Computed values

Calculations on the aqueous cleavage of the In-N bond of In(OH)2(H2O)-NH2 (a cluster model of InN) by HBr (3 further explicit waters, etchant at 1 mol/L, its parts already together, a path on which the metal first binds the new group) with PBE0-D3(BJ)/SMD//B3LYP-D4 (remark: this method missed its lab check; includes the metal's uptake of water; the metal may hold too few waters) yield a ΔG of the reactant complex vs. separated reactants (25 °C) of -47.9 kJ/mol, a Gibbs energy of activation Δ‡G for TS1 measured from the isolated reactants (formation of the In-Br bond, 25 °C) of -39.0 kJ/mol, a ΔG of the intermediate vs. separated reactants (bond intact, new ligand other than H2O on the metal, 25 °C) of -68.2 kJ/mol, a Gibbs free energy of TS2 (In–N bond cleavage) relative to the separated reactants at 25 °C of -23.2 kJ/mol and a ΔGPC relative to isolated reactants (T = 25 °C) of -57.7 kJ/mol. With PBE0-D3(BJ)/SMD//B3LYP-D4, we obtain for the aqueous cleavage of the Al-F bond of AlF2(H2O)3-F by F⁻ (3 further explicit waters, etchant at 1 mol/L, a path on which the metal first binds the new group) (remark: this method missed its lab check) a ΔG of the reactant complex vs. separated reactants (25 °C) of -11.8 kJ/mol, a Gibbs energy of activation Δ‡G for TS1 measured from the isolated reactants (formation of the Al-F bond, 25 °C) of 15.2 kJ/mol, a ΔG of the intermediate vs. separated reactants (bond intact, new ligand other than H2O on the metal, 25 °C) of -33.9 kJ/mol, a Gibbs free energy of TS2 (Al–F bond cleavage) relative to the separated reactants at 25 °C of 14.5 kJ/mol and a ΔGPC relative to isolated reactants (T = 25 °C) of -10.9 kJ/mol. Calculations on the GeH(GeH₃)(SiH₃)-GeH₃/HF₂⁻ etch reaction (SiGe cluster model, Ge-Ge bond breaking, aqueous) (3 further explicit waters, etchant at 1 mol/L, direct path with no adduct) with ωB97M-V/SMD//B3LYP-D4 (remark: this method missed its lab check) yield a ΔG of the reactant complex vs. separated reactants (25 °C) of 30.3 kJ/mol, a Gibbs energy of the transition state relative to the separated reactants (Ge-F forms, Ge-Ge breaks and H transfer, 25 °C) of 148.6 kJ/mol and a ΔGPC relative to isolated reactants (T = 25 °C) of 40.2 kJ/mol. With ωB97M-V/SMD//B3LYP-D4, we obtain for the aqueous cleavage of the Si-O bond of Si(C3H7)(OH)2-OSiH3 (a cluster model of a low-k film or a silane's monolayer) by HF with H3O⁺ (3 further explicit waters, etchant at 1 mol/L, its parts already together, associative path) (remark: this method missed its lab check) a ΔG of the reactant complex vs. separated reactants (25 °C) of 20.3 kJ/mol, a relative Gibbs free energy of TS1 (Si-F bond forming and 3 H transfers, 25 °C, separated reactants set to zero) of 67.7 kJ/mol, a Gibbs free energy of the first intermediate (adduct) relative to the separated reactants at 25 °C of 26.1 kJ/mol, a Gibbs energy ΔG at 25 °C of transition state 2 (2 hydrogen transfers) referenced to infinitely separated reactants of 52.5 kJ/mol, a relative Gibbs energy of the adduct INT2 (25 °C, separated reactants as zero) of 49.0 kJ/mol and a ΔGPC relative to isolated reactants (T = 25 °C) of 4.3 kJ/mol. With PBE0-D3(BJ)/SMD//B3LYP-D4, we obtain for the aqueous cleavage of the Si-N bond of Si(OH)3-N(SiH3)2 (a cluster model of silicon nitride) by H2SO4 (3 further explicit waters, etchant at 1 mol/L, its parts already together, associative path) (remark: this method missed its lab check) a ΔG of the reactant complex vs. separated reactants (25 °C) of 5.1 kJ/mol, a ΔG_TS1 referenced to the separate reactants (Si–O bond making and H transfer, T = 25 °C) of 46.4 kJ/mol, a Gibbs free energy of the intermediate (adduct) relative to the separated reactants at 25 °C of 28.6 kJ/mol, a Gibbs free energy of TS2 (Si–N bond cleavage) relative to the separated reactants at 25 °C of 36.5 kJ/mol and a ΔGPC relative to isolated reactants (T = 25 °C) of -3.2 kJ/mol. Calculations on the combined attack of HF(aq) and H₃O⁺(aq) that cleaves the Si–N bond in silicon nitride modeled as the cluster Si(NHSiH₃)F₂-NHSiH₃ (3 further explicit waters, etchant at 1 mol/L, its parts already together, associative path) with r2SCAN-D4/SMD//B3LYP-D4 (remark: this method missed its lab check) yield a ΔG of the reactant complex vs. separated reactants (25 °C) of 28.4 kJ/mol, a Gibbs free energy of the first intermediate (adduct) relative to the separated reactants at 25 °C of 31.0 kJ/mol, a relative Gibbs energy of the adduct INT2 (25 °C, separated reactants as zero) of -9.1 kJ/mol, a free energy of the H-transfer transition state TS3 relative to the isolated reactants at 25 °C of 5.8 kJ/mol, a Gibbs energy of the third reaction intermediate (adduct) minus the summed Gibbs energies of the individual reactants at 25 °C of -6.1 kJ/mol and a Gibbs free energy of the fourth intermediate (adduct) relative to the separated reactants at 25 °C of -69.3 kJ/mol. Calculations on the splitting of the Zn(OH)(H₂O)₂-OGa(OH)₂(H₂O) cluster at its Zn-O linkage by HF₂⁻ in aqueous medium (model for IGZO, ITO and other In, Ga, Zn or Sn oxides) (3 further explicit waters, etchant at 1 mol/L, a path on which the metal first binds the new group) with PBE0-D3(BJ)/SMD//B3LYP-D4 (remark: this method missed its lab check; includes the metal's uptake of water; the metal may hold too few waters; forms with a further bridge, which can be much lower, were left out) yield a ΔG of the reactant complex vs. separated reactants (25 °C) of -15.5 kJ/mol, a Gibbs energy of activation Δ‡G for TS1 measured from the isolated reactants (formation of the Zn-F bond, 25 °C) of -0.8 kJ/mol, a relative free energy ΔG of IM1 at 25 °C (bond still intact, new ligand other than water at the metal centre, separated reactants taken as zero) of -23.3 kJ/mol, a Gibbs free energy change ΔG on going from the separated reactants to the second TS (Zn–F bond formation) at 25 °C of -2.4 kJ/mol, a Gibbs free energy of the second intermediate (bond intact, new non-water ligand on the metal) relative to the separated reactants at 25 °C of -19.2 kJ/mol and a ΔG(separated reactants → Zn-O cleavage TS3) at 25 °C of -3.6 kJ/mol. Calculations on the aqueous oxidation of the Si-C bond of Si(OSiH3)3-CH3 (a cluster model of a low-k organosilicate) by H2O2 with F⁻ (3 further explicit waters, etchant at 1 mol/L, its parts already together, multistep oxidation) with r2SCAN-D4/SMD//B3LYP-D4 (remark: this method missed its lab check) yield a ΔG of the reactant complex vs. separated reactants (25 °C) of 26.6 kJ/mol, a ΔG_TS1 referenced to the separate reactants (Si–O bond making and H transfer, T = 25 °C) of 74.2 kJ/mol, a Gibbs free energy of the intermediate (adduct) relative to the separated reactants at 25 °C of 69.4 kJ/mol, a Gibbs energy of the second transition state relative to the separated reactants (C-O forms, Si-C breaks, O-O breaks and H transfer, 25 °C) of 102.5 kJ/mol and a ΔGPC relative to isolated reactants (T = 25 °C) of -310.6 kJ/mol. With ωB97M-V/C-PCM//B3LYP-D4, we obtain for the aqueous cleavage of the Ge-O bond of Ge(OH)3-OH by HF2⁻ (3 further explicit waters, etchant at 1 mol/L, associative path) (remark: this method missed its lab check) a ΔG of the reactant complex vs. separated reactants (25 °C) of 4.9 kJ/mol, a Gibbs energy of activation Δ‡G for TS1 measured from the isolated reactants (formation of the Ge-F bond, 25 °C) of 16.2 kJ/mol, a Gibbs free energy of the first intermediate (adduct) relative to the separated reactants at 25 °C of -4.3 kJ/mol, a Gibbs energy ΔG at 25 °C of transition state 2 (2 hydrogen transfers) referenced to infinitely separated reactants of 14.6 kJ/mol, a relative Gibbs energy of the adduct INT2 (25 °C, separated reactants as zero) of 8.2 kJ/mol and a ΔG(separated reactants → Ge-O cleavage TS3) at 25 °C of 12.2 kJ/mol. Calculations on the aqueous cleavage of the Si-O bond of Si(OH)3-OSiH3 (a cluster model of SiO2) by water (helped by NH4⁺) (3 further explicit waters, etchant at 1 mol/L, associative path) with ωB97M-V/SMD//B3LYP-D4 (remark: this method missed its lab check) yield a ΔG of the reactant complex vs. separated reactants (25 °C) of 18.6 kJ/mol, a Gibbs free energy of the first intermediate (adduct) relative to the separated reactants at 25 °C of 86.5 kJ/mol, a relative Gibbs energy of the adduct INT2 (25 °C, separated reactants as zero) of 80.5 kJ/mol and a ΔGPC relative to isolated reactants (T = 25 °C) of 35.4 kJ/mol. Calculations on the aqueous cleavage of the Zn-O bond of Zn(OH)(H2O)2-OGa(OH)2(H2O) (a cluster model of an oxide of In, Ga, Zn or Sn, such as IGZO or ITO) by acid hydrolysis with H3O⁺ (3 further explicit waters, etchant at 1 mol/L, hydrolysis) with LC-ωPBE-D3(BJ)/SMD//B3LYP-D4 (remark: this method missed its lab check; includes the metal's uptake of water; the metal may hold too few waters; forms with a further bridge, which can be much lower, were left out) yield a ΔG of the reactant complex vs. separated reactants (25 °C) of -46.0 kJ/mol, a transition-state Gibbs energy with respect to the separated reactants (Zn–O scission, 25 °C) of -30.7 kJ/mol and a ΔGPC relative to isolated reactants (T = 25 °C) of -29.6 kJ/mol. With LC-ωPBE-D3(BJ)/SMD//B3LYP-D4, we obtain for Y-O bond scission in Y(OH)₂(H₂O)-OSi(OH)₃ (Y silicate cluster model) by H₂O₂ in water without O-O bond cleavage (3 further explicit waters, etchant at 1 mol/L, a path on which the metal first binds the new group) (remark: this method missed its lab check; includes the metal's uptake of water; the metal may hold too few waters; forms with a further bridge, which can be much lower, were left out) a ΔG of the reactant complex vs. separated reactants (25 °C) of -47.1 kJ/mol, a Gibbs energy of activation Δ‡G for TS1 measured from the isolated reactants (formation of the Y-O bond, 25 °C) of -27.9 kJ/mol, a relative free energy ΔG of IM1 at 25 °C (bond still intact, new ligand other than water at the metal centre, separated reactants taken as zero) of -41.6 kJ/mol, a Gibbs energy ΔG at 25 °C of transition state 2 (2 hydrogen transfers) referenced to infinitely separated reactants of -29.0 kJ/mol, a Gibbs free energy of the second intermediate (bond intact, new non-water ligand on the metal) relative to the separated reactants at 25 °C of -53.6 kJ/mol and a ΔG(separated reactants → TS3) at 25 °C with 2 H transfers in TS3 of -33.3 kJ/mol. Calculations on the aqueous cleavage of the Ga-O bond of Ga(OH)2(H2O)-OSn(OH)3 (a cluster model of an oxide of In, Ga, Zn or Sn, such as IGZO or ITO) by OH⁻ (3 further explicit waters, etchant at 1 mol/L, hydrolysis) with ωB97M-V/SMD//B3LYP-D4 (remark: this method missed its lab check; includes the metal's uptake of water; the metal may hold too few waters; forms with a further bridge, which can be much lower, were left out) yield a ΔG of the reactant complex vs. separated reactants (25 °C) of -116.8 kJ/mol, a transition-state Gibbs energy with respect to the separated reactants (Ga–O scission, 25 °C) of -94.6 kJ/mol and a ΔGPC relative to isolated reactants (T = 25 °C) of -95.7 kJ/mol. Calculations on the aqueous cleavage of the Mo-O bond of MoO2(OH)-OMoO2OH (a cluster model of MoO3) by HF (3 further explicit waters, etchant at 1 mol/L, a path on which the metal first binds the new group) with r2SCAN-D4/SMD//B3LYP-D4 (remark: this method missed its lab check; includes the metal's uptake of water; the metal may hold too few waters; forms with a further bridge, which can be much lower, were left out) yield a ΔG of the reactant complex vs. separated reactants (25 °C) of -1.9 kJ/mol, a ΔG_TS1 referenced to the separate reactants (Mo–F bond making and H transfer, T = 25 °C) of 8.8 kJ/mol, a ΔG of the intermediate vs. separated reactants (bond intact, new ligand other than H2O on the metal, 25 °C) of -29.3 kJ/mol, a Gibbs free energy of TS2 (Mo–O bond cleavage) relative to the separated reactants at 25 °C of 16.4 kJ/mol and a ΔGPC relative to isolated reactants (T = 25 °C) of -0.7 kJ/mol. Calculations on the aqueous cleavage of the Si-C bond of Si(OH)3-CH2SiH3 (a cluster model of SiC or SiCO) by water (helped by NH3) (3 further explicit waters, etchant at 1 mol/L, associative path) with r2SCAN-D4/SMD//B3LYP-D4 (remark: this method missed its lab check) yield a ΔG of the reactant complex vs. separated reactants (25 °C) of 4.0 kJ/mol, a ΔG_TS1 referenced to the separate reactants (Si–O bond making and H transfer, T = 25 °C) of 56.4 kJ/mol, a Gibbs free energy of the intermediate (adduct) relative to the separated reactants at 25 °C of 52.9 kJ/mol, a G(TS2) − ΣG(isolated reactants) for Si–C bond breaking with H transfer at 25 °C of 126.2 kJ/mol and a ΔGPC relative to isolated reactants (T = 25 °C) of -77.2 kJ/mol. With r2SCAN-D4/SMD//B3LYP-D4, we obtain for rupture of the Si–O linkage of Si(OSiH₃)F₂-OSiH₃ (a molecular model of SiO₂) on attack by HF together with HCl in water (3 further explicit waters, etchant at 1 mol/L, its parts already together, associative path) (remark: this method missed its lab check) a ΔG of the reactant complex vs. separated reactants (25 °C) of 23.4 kJ/mol, a ΔG_TS1 referenced to the separate reactants (Si–F bond making and H transfer, T = 25 °C) of 44.1 kJ/mol, a Gibbs free energy of the first intermediate (adduct) relative to the separated reactants at 25 °C of 36.5 kJ/mol, a ΔG of TS2 vs. separated reactants (H transfer, 25 °C) of 41.8 kJ/mol, a relative Gibbs energy of the adduct INT2 (25 °C, separated reactants as zero) of 40.7 kJ/mol and a ΔG(separated reactants → Si-O cleavage TS3) at 25 °C of 47.9 kJ/mol. Calculations on GeH₂(SiH₃)-SiH₃ + NH₄⁺/F⁻ (aqueous Ge–Si cleavage, SiGe cluster model) (3 further explicit waters, etchant at 1 mol/L, its parts already together, direct path with no adduct) with ωB97M-V/C-PCM//B3LYP-D4 (remark: this method missed its lab check) yield a ΔG of the reactant complex vs. separated reactants (25 °C) of 41.3 kJ/mol, a Gibbs energy of the first transition state relative to the separated reactants (Ge-F forms, Ge-O forms and Ge-Si breaks, 25 °C) of 172.3 kJ/mol, a Gibbs free energy of the intermediate (bond cleaved, new group on the central atom) relative to the separated reactants at 25 °C of 167.1 kJ/mol, a ΔG of TS2 vs. separated reactants (H transfer, 25 °C) of 167.3 kJ/mol and a ΔGPC relative to isolated reactants (T = 25 °C) of 57.7 kJ/mol. Calculations on the hydrolysis of the Si–N linkage of the Si(NH₂)₂-NH moiety in a ring-shaped silicon nitride model cluster, Si(NH₂)₂NH(SiH₂NH)₂, in water with H₃O⁺ acting as the acid (3 further explicit waters, etchant at 1 mol/L, associative path) with ωB97M-V/SMD//B3LYP-D4 (remark: this method missed its lab check) yield a ΔG of the reactant complex vs. separated reactants (25 °C) of -19.9 kJ/mol, a Gibbs energy of activation Δ‡G for TS1 measured from the isolated reactants (formation of the Si-O bond, 25 °C) of 6.0 kJ/mol, a Gibbs free energy of the first intermediate (adduct) relative to the separated reactants at 25 °C of -7.1 kJ/mol, a Gibbs energy ΔG at 25 °C of transition state 2 (2 hydrogen transfers) referenced to infinitely separated reactants of 17.1 kJ/mol, a relative Gibbs energy of the adduct INT2 (25 °C, separated reactants as zero) of -13.3 kJ/mol and a ΔG(separated reactants → TS3) at 25 °C with 2 H transfers in TS3 of 14.4 kJ/mol. Calculations on aqueous Sc-O scission with the HF/H₃O⁺ pair as the etchant (ScF₂(H₂O)-OSc(OH)₂(H₂O) cluster for Sc₂O₃) (3 further explicit waters, etchant at 1 mol/L, its parts already together, a path on which the metal first binds the new group) with PBE0-D3(BJ)/SMD//B3LYP-D4 (remark: this method missed its lab check; includes the metal's uptake of water; the metal may hold too few waters; forms with a further bridge, which can be much lower, were left out) yield a ΔG of the reactant complex vs. separated reactants (25 °C) of -126.2 kJ/mol, a Gibbs energy of activation Δ‡G for TS1 measured from the isolated reactants (formation of the Sc-F bond, 25 °C) of -113.2 kJ/mol, a ΔG of the intermediate vs. separated reactants (bond intact, new ligand other than H2O on the metal, 25 °C) of -162.0 kJ/mol, a Gibbs free energy of TS2 (Sc–O bond cleavage) relative to the separated reactants at 25 °C of -123.1 kJ/mol and a ΔGPC relative to isolated reactants (T = 25 °C) of -139.4 kJ/mol. With LC-ωPBE-D3(BJ)/SMD//B3LYP-D4, we obtain for the Si-C bond-breaking step in the wet etch of Si(OH)₃-CH₃ (cluster model of an organosilicate low-k dielectric) by aqueous OH⁻ with N(CH₃)₄⁺ (3 further explicit waters, etchant at 1 mol/L, its parts already together, associative path) (remark: this method missed its lab check) a ΔG of the reactant complex vs. separated reactants (25 °C) of -3.7 kJ/mol, a Gibbs energy of activation Δ‡G for TS1 measured from the isolated reactants (formation of the Si-O bond, 25 °C) of 54.0 kJ/mol, a Gibbs free energy of the intermediate (adduct) relative to the separated reactants at 25 °C of 31.6 kJ/mol, a G(TS2) − ΣG(isolated reactants) for Si–C bond breaking with H transfer at 25 °C of 134.4 kJ/mol and a ΔGPC relative to isolated reactants (T = 25 °C) of -94.1 kJ/mol. Calculations on the aqueous Sn(OH)₃-OSn(OH)₃ + OH⁻ reaction (Sn–O cleavage, SnO₂ cluster model) (1 further explicit water, etchant at 1 mol/L, hydrolysis) with ωB97M-V/SMD//B3LYP-D4 (remark: this method missed its lab check; includes the metal's uptake of water; the metal may hold too few waters; with so few waters the separated reactants lie too high, so the etchant seems too reactive; forms with a further bridge, which can be much lower, were left out) yield a ΔG of the reactant complex vs. separated reactants (25 °C) of -138.3 kJ/mol, a transition-state Gibbs energy with respect to the separated reactants (Sn–O scission, 25 °C) of -91.3 kJ/mol and a ΔGPC relative to isolated reactants (T = 25 °C) of -94.5 kJ/mol. Calculations on the H₃PO₄-aided reaction of liquid water with Si(SiH₃)₃-Br (a cluster model of silicon after a halogen etch) that breaks the Si-Br bond (3 further explicit waters, etchant at 1 mol/L, associative path) with r2SCAN-D4/SMD//B3LYP-D4 (remark: this method missed its lab check) yield a ΔG of the reactant complex vs. separated reactants (25 °C) of 25.4 kJ/mol, a Gibbs free energy of the intermediate (adduct) relative to the separated reactants at 25 °C of 28.5 kJ/mol, a G_rel of the second TS (Si–Br bond rupture with 2 H transfers, 25 °C, isolated reactants = 0) of 26.5 kJ/mol and a ΔGPC relative to isolated reactants (T = 25 °C) of 5.7 kJ/mol. With LC-ωPBE-D3(BJ)/SMD//B3LYP-D4, we obtain for the aqueous cleavage of the Si-N bond of Si(OPO(OH)2)(OH)2-NHSiH3 (a cluster model of nitride in phosphoric acid) by water (helped by H3PO4) (3 further explicit waters, etchant at 1 mol/L, associative path) (remark: this method missed its lab check) a ΔG of the reactant complex vs. separated reactants (25 °C) of -7.8 kJ/mol, a Gibbs energy of activation Δ‡G for TS1 measured from the isolated reactants (formation of the Si-O bond, 25 °C) of 13.1 kJ/mol, a Gibbs free energy of the first intermediate (adduct) relative to the separated reactants at 25 °C of -8.4 kJ/mol, a relative Gibbs energy of the adduct INT2 (25 °C, separated reactants as zero) of -13.3 kJ/mol, a ΔG(separated reactants → Si-N cleavage TS3) at 25 °C of 0.3 kJ/mol and a ΔGPC relative to isolated reactants (T = 25 °C) of -70.0 kJ/mol. Calculations on the BF₂-OSi(OH)₃ + F⁻ reaction in water (B-O cleavage, borosilicate glass cluster model) (3 further explicit waters, etchant at 1 mol/L, associative path) with ωB97M-V/C-PCM//B3LYP-D4 (remark: this method missed its lab check) yield a ΔG of the reactant complex vs. separated reactants (25 °C) of 7.6 kJ/mol, a Gibbs free energy of the first intermediate (adduct) relative to the separated reactants at 25 °C of -54.8 kJ/mol, a ΔG of TS2 vs. separated reactants (H transfer, 25 °C) of 41.3 kJ/mol, a relative Gibbs energy of the adduct INT2 (25 °C, separated reactants as zero) of -1.8 kJ/mol, a Gibbs energy of the third transition state relative to the separated reactants (B-F forms and B-O breaks, 25 °C) of 51.3 kJ/mol and a ΔGPC relative to isolated reactants (T = 25 °C) of -75.2 kJ/mol.